DFT results

LAK on r²SCAN geometries predicts that CdTe:I (F-43m, N_I = 2.3×10²⁰ cm⁻³, 1.56% of Te sites) (ordered neutral dopants, r2SCAN+rVV10 lattice parameters of the pristine host, spin-orbit coupling neglected) (remark: not checked against measurements) has a calculated band gap of the undoped host of 1.410 eV.
r²SCAN gives indium-doped α-Ga₂O₃ (R-3c), 3.12% Ga-site substitution, 1.3×10²¹ cm⁻³ (non-SOC calculation, ordered array of neutral impurities, host at its undoped r2SCAN lattice constants) (remark: not checked against measurements) a calculated band gap of the undoped host of 3.513 eV and a calculated gap between the doped cell's filled and empty bands (at the sampled k-points) of 3.498 eV.
LAK on r²SCAN geometries gives α-Ga2O3 (R-3c) with Nb on 1.56% of the Ga sites (6.5×10²⁰ cm⁻³) (periodic array of neutral dopants, at the undoped r2SCAN lattice, no spin-orbit coupling) (remark: not checked against measurements) a calculated band gap of the undoped host of 3.834 eV.
TASK on r²SCAN geometries predicts that InSb (space group F-43m) doped with 4.5×10²⁰ cm⁻³ Tl occupying 3.12% of the In sublattice (non-SOC calculation, ordered array of charge-neutral dopants, undoped r2SCAN+rVV10 cell parameters) (remark: not checked against measurements) has a calculated band gap of the undoped host of 0.403 eV and a calculated gap between the doped cell's filled and empty bands (at the sampled k-points) of 0.327 eV.